When TiRuIrAl (space group No. 216) is calculated with evGW0@r2SCAN, the calculated band gap is 0.6 eV.
We ran DFT-PBEsol on MgZr2Cu (space group P4mm) and found that its elastic Debye temperature θ_D is 315.9 K.
We ran PBEsol on HSE06 bands + spin-orbit coupling on MgZrN2 (space group No. 166) (biaxial ε_∥ = -2%, (0001) plane) and found that its electron mobility (directional average, 300 K) is 321.7 cm²/Vs, its mean μ_e in the strained plane at room temperature is 332.8 cm²/Vs, its μ_e at room temperature (⊥ strained plane) is 299.4 cm²/Vs, its orientation-averaged mobility of holes at room temperature is 119.4 cm²/Vs, its in-plane averaged hole mobility μ_h (strained plane, T = 300 K) is 153.4 cm²/Vs and its hole drift mobility perpendicular to the plane of strain (T = 300 K) is 51.37 cm²/Vs.
When AuZn4 (space group I4/mmm) is calculated with PET-MAD-S 1.6 (machine-learned potential) (remark: without LO-TO splitting), the highest optical phonon frequency at Γ is 185 cm⁻¹.
When SrMgAg2 (space group No. 166) is calculated with DFT-PBEsol, the lowest optical-branch frequency at the BZ center (negative for an imaginary mode) is 84.66 cm⁻¹, the basal-plane resistivity due to electron-phonon scattering at room temperature is 6.616 μΩ cm, the c-axis ρ_e-ph at room temperature is 17.35 μΩ cm, the λ_ep is 0.265 and the conduction-electron mean free path at room temperature is 16.02 nm.
We ran hybrid DFT (HSE06) on Pb3CdSe4 (space group No. 12) and found that its calculated direct gap E_g,dir is 1.355 eV.
We ran hybrid DFT (HSE06) on β-Si3N4 and found that its calculated band gap is 5.8 eV. In the lab, Si3N4 (amorphous) shows a band gap of 5.0 eV (approximate value).
We ran SevenNet-0 (machine-learned potential) on Ca4Au4BiSb3 (space group No. 215) (keeping the Sr4Au4BiSb3 lattice) and found that its lowest optical-branch frequency at the BZ center (negative for an imaginary mode) is 24.97 cm⁻¹.